Computed values

With r2SCAN+SOC, we obtain for the neutral scandium vacancy in Sc2CoNiGa10 in P4/mmm (28-site supercell) an electronic DOS in a window of about ±0.4 eV centered on the Fermi energy of 0.322 states/eV per atom.